| compound | symmetry | theory | result |
|---|---|---|---|
| Sr6PtAs2N | #14 | r2SCAN+rVV10 | per-atom electron population of the occupied N(2p) states 4.8; mean energy of the filled nitrogen 2p states measured from the valence band edge -2.01 eV |
| CaPb2O2Br2 | #12 | r2SCAN + spin-orbit coupling | SOC-induced valence-band spin splitting 0.00 meV; VB spin-splitting coefficient α 0.00 eV Å; spin-orbit-induced spin splitting in the conduction band 0.00 meV; CB spin-splitting coefficient α 0.00 eV Å |
| Rb3Ta2NCl10 | #139 | r2SCAN+rVV10 | electron effective mass in the ab plane 1.4 m0; electron effective mass along c 7.2 m0 |
| Mg3MnTe4 | #31 | r2SCAN+rVV10 | elastic stiffness constant C11 57.1 GPa; elastic stiffness constant C12 33.1 GPa; elastic stiffness constant C13 28.2 GPa; elastic stiffness constant C22 57.1 GPa; elastic stiffness constant C23 28.1 GPa; elastic stiffness constant C33 63.7 GPa |
| Cu2Au4Zn3 | #12 | r2SCAN | V/N 15 Å³ per atom |
| Nb2FeNi9 | #123 | r2SCAN | first-neighbor distance r(Fe–Ni) 2.50 Å; dNN(Ni–Ni) 2.50 Å; first-neighbor distance r(Nb–Ni) 2.53 Å |
| Li3Tl3VCl8 | R-3m | r2SCAN+U+rVV10 shifted to the HSE06 gap | ordinary-ray index of refraction at a wavelength of 589 nm 1.98; refractive index for 589 nm light polarised parallel to the c-axis 2.06 |
| SrB2Se4 | #9 | r2SCAN | elastic stiffness constant C44 25.1 GPa; elastic stiffness constant C55 18.6 GPa; elastic stiffness constant C66 13.0 GPa; elastic stiffness constant C15 -2.9 GPa; elastic stiffness constant C25 -2.1 GPa; elastic stiffness constant C35 -17.6 GPa |
| CdPaCl6 | R-3 | r2SCAN+rVV10 | theoretical E_gap 1.1 eV |
| Sc3WFe8 | #160 | r2SCAN | modulus of rigidity 84.8 GPa; elastic modulus (E) 211 GPa; Poisson coefficient 0.24; mass density 7.54 g cm⁻³; bulk modulus under hydrostatic loading 137 GPa; universal anisotropy index A^U 0.13 |
| LaYNBr3 | C2/m | r2SCAN+rVV10 | ΔEf -2.2 eV atom⁻¹ |
| KRuIrO6 | P312 | r2SCAN | average net Bader charge per K atom 0.90 e; average net Bader charge per Ru atom 2.13 e; average net Bader charge per Ir atom 2.23 e; average net Bader charge per O atom -0.88 e |
| Y2In3Ge3 | Pmmm | r2SCAN | optical absorption per unit volume of a small spherical particle in water between 400 and 700 nm 12 μm²/μm³; optical absorption per unit volume of a small spherical particle in water between 700 and 1350 nm 3.1 μm²/μm³ |
| Mn2NiPt8 | #12 | r2SCAN | ρλ figure of merit along the worst transport axis 22.8 ×10⁻¹⁶ Ω m²; current spin polarization 8 % |
| BaNiSi3 | #63 | r2SCAN | optical absorption per unit volume of a small spherical particle in water between 400 and 700 nm 14 μm²/μm³; optical absorption per unit volume of a small spherical particle in water between 700 and 1350 nm 5.0 μm²/μm³ |
| Ca2PdP2 | C2/m | r2SCAN | average imaginary part of the interband relative permittivity (800–2500 nm) 5.0 |